The (110) face of ordered In0.25Ga1.75O3 (space group P-1, triclinic) was studied in DFT-r2SCAN, where its IP equals 7.13 eV.

Within DFT-r2SCAN, the (001) face of LuZrF7 (space group P21, monoclinic) is found to have an IP of 10.21 eV.

The (0001) face of La6WO12 (space group R-3, rhombohedral) was studied in DFT-r2SCAN, where its IP equals 5.53 eV.

The (11-1) face of La3NTe3 (space group C2/m, monoclinic) was studied in r²SCAN+rVV10, where its IP equals 4.67 eV.

The (100) surface of TlAgZnGeS4 (space group I-4) was studied in r²SCAN+rVV10, where its IP equals 6.07 eV.

Within DFT-r2SCAN, the (101) face of germanium-III is found to have an IP of 5.13 eV. Measurements on Ge (Fd-3m) find an ionisation energy of 4.9 eV (photoemission threshold).

Within DFT-r2SCAN, the (01-12) face of CdPoO3 (space group R-3, rhombohedral) is found to have an IP of 5.16 eV.

The (110) surface of NaAlO2 (space group Pna21) was studied in DFT-r2SCAN, where its IP equals 3.97 eV.

The (100) face of SrLaMg2O3F3 (space group Pmc21, orthorhombic) was studied in DFT-r2SCAN, where its IP equals 3.80 eV.

Within r²SCAN+rVV10, the (001) face of coccinite (mercury diiodide) is found to have an IP of 6.30 eV.

The (001) surface of PbSeO4 (space group I41/a) was studied in DFT-r2SCAN, where its IP equals 7.52 eV.

Within DFT-r2SCAN, the (11-23) face of Sc3CrO6 (space group R-3, rhombohedral) is found to have an IP of 4.74 eV.

Within r²SCAN+rVV10, the (100) face of stannous telluride (SnTe) (space group Pnma, orthorhombic) is found to have an IP of 4.32 eV.

Within r²SCAN+rVV10, the (11-20) face of ordered CdTe0.8S0.2 (space group R3m, rhombohedral) is found to have an IP of 5.61 eV.

The (100) face of alpha-VTeO4 (space group P21/c, monoclinic) was studied in r²SCAN+D4, where its IP equals 5.95 eV.

The (0001) surface of ScNb3O6 (space group P6322) was studied in DFT-r2SCAN, where its IP equals 2.31 eV.